Computed values

crystal & system & functional & remark & bond length d(Cl-Ge) [Å] & vertical offset Δz from the highest non-H atom of the pre-adsorption surface [Å] \\
\hline
Ru(0001)-p(2×2)-O (θ = 1/4, hcp sites) & Cl atom (in Cl2Ge; bonded to Ge) of reacted GeCl4 (split into Cl2Ge (on O and Ru) and 2 × Cl (on Ru)), 0.99 nm⁻² coverage & r2SCAN+rVV10 & other products may be lower & 2.14 & 3.0 \\